Calculated properties

According to LAK on r2SCAN geometries, an O atom (bonded to 2 Ga and 1 Zn; 2.94 Å from the defect) at interstitial H (charge +1; as a hydroxyl; nearest metals Ga at 2.3 Å, Zn at 2.4 Å, Zn at 2.5 Å, Ga at 2.6 Å and Zn at 3.2 Å) in amorphous phase of InGaZnO4 (3 K/ps quench) (remark: such values missed their lab check; a learned potential made the glass) has an oxygen-17 quadrupolar coupling C_Q of 4.37 MHz.